Simulation summary

* stack with a mixed oxide of aluminum (50%) and phosphorus (50%) between amorphous SiO<sub>2</sub> and amorphous HfO<sub>2</sub>: r2SCAN (remark: a learned potential made the glass) increase in total thickness (Δd) 2.97 Å, formation energy per cation from the crystalline oxide -0.285 eV
* R-3m PdCoO2(0001) on P63/mmc WSe2(0001): r2SCAN+rVV10 d<sub>min</sub> (film–substrate) 2.42 Å, interfacial dipole shift 0.206 eV